Task: estimate the GW (G₀W₀@r2SCAN) result for Sb2TeS2 [R-3m].
Answer: calculated smallest direct gap 1.22 eV, quasiparticle weight at the valence band maximum 0.74, quasi-particle pole strength at the conduction band bottom 0.77, bandgap calculated with spin–orbit coupling (SOC) 1.06 eV and calculated lowest direct bandgap including spin-orbit interaction 1.13 eV